Simulation summary

Si(100)-(2×1), with one F on each dimer atom, one impact of a neutral 5 eV F atom, incident along the normal, aimed at a point 0.1 Å from the highest Si atom, on a line that passes 0.59 Å from F 1.5 Å above the top and 0.10 Å from Si at the top, slab at 0 K, depths below the host's highest atom, negative above it
functional: r²SCAN molecular dynamics
remark: one trajectory, not a mean
distance from the projectile to its nearest atom (at 459.1 fs): 1.76 Å